Calculated properties

| Crystal | Space group | Method | Result |
|---|---|---|---|
| magnesium zinc fluoride Mg2ZnF6 | P-3m1, #164 | r²SCAN | root-mean-square displacement of Mg along one axis at 0 K 0.052 Å; root-mean-square displacement of Zn along one axis at 0 K 0.043 Å; root-mean-square displacement of F along one axis at 0 K 0.059 Å |
| Er2B2O5Cl2 | Pbam, #55 | r²SCAN | root-mean-square displacement of Er along one axis at 0 K 0.033 Å; root-mean-square displacement of B along one axis at 0 K 0.055 Å; root-mean-square displacement of O along one axis at 0 K 0.061 Å; root-mean-square displacement of Cl along one axis at 0 K 0.074 Å |